Calculated properties

Sn_Al at the Σ3 (111)[1-10] STGB in CsCl-type IrAl, one impurity atom per 0.62 nm²; PBEsol (remark: not checked against measurements; the fracture surfaces are metastable); Rice-Wang strengthening energy per solute atom (positive = strengthening, negative = embrittling), solute in its most stable site on either fracture surface: -1.06 eV